Simulation summary

Within r2SCAN, a sheet of HfSeO (remark: doubtful) is found to have a CBM depth below vacuum of 2.29 eV. A 2D slab of gallium telluride (biaxially strained in plane by +1.5%) was studied in r2SCAN, where its CBM depth below vacuum equals 3.78 eV. Within RPBE, a 2D slab of As4 Bi2 Se6 Te3 is found to have a CBM depth below vacuum of 4.88 eV. A 2D slab of tin diselenide (biaxially strained in plane by +1.2%) was studied in PBE, where its CBM depth below vacuum equals 5.32 eV. A sheet of W2SnS5Se was studied in r2SCAN+rVV10 (remark: doubtful), where its CBM depth below vacuum equals 5.37 eV. A 2D slab of tungsten ditelluride (uniaxially strained in-plane by -0.8%, normal to a shortest lattice vector) was studied in PBEsol, where its CBM depth below vacuum equals 3.48 eV. Within SCAN, a 2D slab of molybdenum ditelluride is found to have a CBM depth below vacuum of 3.74 eV. A 2D slab of Ge2 P3 Si1 (biaxially strained in plane by +3%) was studied in HSE06@PBE, where its CBM depth below vacuum equals 3.96 eV. Within PBEsol+D3, a sheet of Sn4S5Se3 (remark: doubtful) is found to have a CBM depth below vacuum of 5.25 eV. Within LDA, a 2D slab of ordered GaSe0.5S0.5 (remark: doubtful) is found to have a CBM depth below vacuum of 3.92 eV. Within rev-vdW-DF2, a 2D slab of S1 Te1 W1 (remark: doubtful) is found to have a CBM depth below vacuum of 4.63 eV. Within LDA, a 2D slab of Ge1 Sb2 Se4 (biaxially strained in plane by -0.75%) (remark: doubtful) is found to have a CBM depth below vacuum of 4.69 eV.